Relaxed structures from a DFT study of an ordered monolayer of the phosphonic acid C12H27O3P (R-PO(OH)2 → RPO3H* + ½ H2, R = dodecyl) on bare Mo(110)

They can include metastable forms, forms that only their symmetry keeps from distorting, and reference structures, such as a clean host or a free molecule. Many lattices were held, and may come from another functional. Learned potentials proposed many of the starting structures, and made any amorphous part.

A slab (12 C, 26 H, 12 Mo, 3 O and 1 P atoms), relaxed in rev-vdW-DF2 with the first 6 atoms held:
54
Lattice="0.9076 5.1342 0 -3.6304 2.5671 0 0 0 42" pbc="T T F"
Mo -1.815 1.284 1
Mo -2.723 3.851 1
Mo 0 3.851 1
Mo 0 0 3.223
Mo -0.908 2.567 3.223
Mo -1.815 5.134 3.223
Mo -1.806 1.293 5.443
Mo -0.01 3.842 5.444
Mo -2.722 3.849 5.473
Mo -1.804 5.116 7.55
Mo -0.012 0.029 7.567
Mo -0.915 2.547 7.727
O -2.444 2.582 9.534
O -2.892 5.12 9.587
H -0.249 3.687 10.398
P -2.43 3.869 10.39
O -0.974 4.076 10.988
H -0.877 1.05 11.45
C 0.15 1.167 11.838
H -2.173 6.775 12.254
H 0.191 2.145 12.351
C -3.135 2.597 12.806
H -2.131 2.766 13.238
H -0.628 4.882 13.463
C 0.363 5.057 13.922
H -0.617 0.895 14.449
H -2.861 5.552 14.415
C 0.653 3.954 14.94
H -2.003 6.713 15.431
H -1.408 3.618 15.503
C -0.44 3.824 16.002
H -0.03 1.765 16.536
H -0.57 4.799 16.513
C -0.167 2.74 17.044
H -2.834 5.517 17.549
H -2.236 2.406 17.586
C -1.273 2.615 18.092
H -1.408 3.591 18.599
H 0.038 5.691 18.637
C -1.007 1.535 19.141
H -0.045 1.746 19.648
H -2.169 6.332 19.676
C -1.21 6.551 20.185
H -2.261 2.399 20.677
H -0.792 4.504 20.755
C -0.946 5.484 21.248
H -3.021 5.146 21.75
H 0.004 5.71 21.77
C -2.072 5.362 22.277
H -2.22 6.34 22.77
H -1.69 3.295 22.874
C -1.816 4.289 23.335
H -0.898 4.505 23.907
H -2.65 4.224 24.052

A slab (24 C, 52 H, 28 Mo, 6 O and 2 P atoms), relaxed in rev-vdW-DF2 with the first 14 atoms held:
112
Lattice="4.538 10.2683 0 -3.6304 2.5671 0 0 0 42" pbc="T T F"
Mo -1.815 1.284 1
Mo -2.723 3.851 1
Mo 0 3.851 1
Mo -0.908 6.418 1
Mo 1.815 6.418 1
Mo 0.908 8.985 1
Mo 3.63 8.985 1
Mo 0 0 3.223
Mo -0.908 2.567 3.223
Mo -1.815 5.134 3.223
Mo 0.908 5.134 3.223
Mo 0 7.701 3.223
Mo 2.723 7.701 3.223
Mo 1.815 10.268 3.223
Mo 0.008 3.849 5.413
Mo -2.732 3.851 5.469
Mo -0.901 6.408 5.464
Mo 1.818 6.414 5.469
Mo 0.895 8.98 5.452
Mo 3.636 8.99 5.472
Mo 2.713 11.553 5.48
Mo -1.816 5.149 7.536
Mo -0.891 2.586 7.572
Mo 0.03 7.738 7.623
Mo 2.727 7.663 7.62
Mo 1.784 10.291 7.574
Mo 0.935 5.093 7.657
Mo -0.001 0.03 7.761
O -2.075 2.599 9.488
O 1.157 7.716 9.531
O 2.997 10.326 9.599
O 1.211 5.173 9.887
P 2.61 11.614 10.384
P 0.931 6.551 10.532
H -1.283 6.961 10.553
H 0.453 11.686 10.564
H 0.26 1.699 11.086
O -0.525 6.57 11.133
O 1.222 11.395 11.137
H -0.589 9.409 11.511
C -0.694 1.653 11.647
H -1.017 3.796 11.782
C 2.021 6.81 11.935
H 1.649 8.947 12.037
H -0.639 0.762 12.297
C -0.9 2.934 12.464
H 1.974 5.917 12.58
C 1.727 8.089 12.73
H 1.203 3.303 12.791
H -1.833 2.855 13.054
H 0.744 7.999 13.226
H 0.156 11.02 13.245
C 0.286 3.185 13.399
H -0.104 5.298 13.67
C 2.817 8.37 13.766
H 2.363 10.487 13.908
H 0.452 2.291 14.032
C 0.105 4.409 14.297
H 2.91 7.505 14.449
H -1.414 7.39 14.556
C 2.58 9.639 14.587
H 1.037 12.702 14.831
H -0.792 4.272 14.932
C 1.317 4.679 15.19
H 1.672 9.52 15.211
H 0.914 6.784 15.497
C 3.775 9.988 15.472
H -1.219 1.827 15.704
H 1.53 3.781 15.802
C 1.146 5.889 16.107
H 4.015 9.123 16.12
C -0.968 0.958 16.343
H -0.372 8.875 16.331
H -2.505 4.028 16.542
H 0.262 5.734 16.756
C 2.37 6.171 16.979
H 2.69 11.072 16.998
C 0.251 1.29 17.202
H 1.973 8.281 17.259
H -0.213 3.386 17.497
H -1.04 7.849 17.601
H -3.118 2.977 17.821
C 2.209 7.395 17.88
C 0.058 2.504 18.11
H 0.687 10.403 18.076
H -1.482 5.591 18.282
H 1.33 7.25 18.539
C -0.19 10.254 18.736
H -0.809 2.326 18.777
C -2.341 5.395 18.954
H 3.058 9.798 19.033
H 0.806 4.91 19.298
H 0.048 9.366 19.351
H -2.058 4.505 19.548
C 3.282 8.904 19.647
C 1.1 4.022 19.89
H 1.763 11.875 19.853
H -0.437 7.094 20.019
H 2.4 8.761 20.301
C 0.883 11.74 20.511
H 0.252 3.821 20.574
C -1.283 6.914 20.711
H -0.373 1.036 20.842
H 1.906 6.457 21.064
H 1.099 10.844 21.12
H -0.998 6.028 21.306
C -0.172 0.121 21.424
C 2.178 5.553 21.634
H -2.89 2.86 22.018
H 3.528 10.255 22.129
H -0.524 8.339 22.187
H 1.381 5.378 22.375
